Calculated properties

| formula | symmetry | system | functional | remark | result |
|---|---|---|---|---|---|
| HfZr3Ga2 | Fmm2 | - | SCAN | - | DOS near EF (about ±0.2 eV) 0.935 states/eV per atom |
| NiV2Te4 | C2/m | - | DFT-r2SCAN | - | DOS near EF (about ±0.2 eV) 0.746 states/eV per atom |
| Co3Al | Fm-3m | - | MVS | - | DOS near EF (about ±0.2 eV) 0.854 states/eV per atom; average vF 3.090 10⁵ m/s; degree of spin polarisation around EF -65.28 %; largest on-site spin moment 2.022 μB |
| Hf3AgCu2 | P4/mmm | - | r2SCAN+SOC | - | DOS near EF (about ±0.2 eV) 1.279 states/eV per atom |
| Mo6IrPt | P4/mmm | - | DFT-HSE06 | - | DOS near EF (about ±0.2 eV) 0.704 states/eV per atom |
| V3S4Se2 | P3m1 | - | PBEsol+SOC | - | DOS near EF (about ±0.2 eV) 0.573 states/eV per atom; largest on-site spin moment 0.749 μB; largest absolute orbital contribution to an atom's magnetic moment 0.008 μB |
| ScNb2Ru3 | P4/mmm | - | OFR2 | doubtful | DOS near EF (about ±0.2 eV) 0.704 states/eV per atom |
| Cr2Fe | Cmcm | - | optB88-vdW | - | DOS near EF (about ±0.2 eV) 1.313 states/eV per atom; degree of spin polarisation around EF 32.24 %; largest on-site spin moment 1.298 μB |
| A15 V3Ir | Pm-3n | +1.5% shear strain between [001] and [110] | MS0 | - | DOS near EF (about ±0.2 eV) 0.443 states/eV per atom; ΔE vs. the undeformed cell 0.870 meV atom⁻¹; τ_shear 1.431 GPa |
| ScZrAl4 | F-43m | - | LAK | - | DOS near EF (about ±0.2 eV) 0.345 states/eV per atom |
| Ta6BSi2 | P-62m | - | DFT-HSE06 | - | DOS near EF (about ±0.2 eV) 0.799 states/eV per atom |
| In3GaPSb3 | R3m | at 1.5 GPa | DFT-PBEsol | - | DOS near EF (about ±0.2 eV) 0.043 states/eV per atom |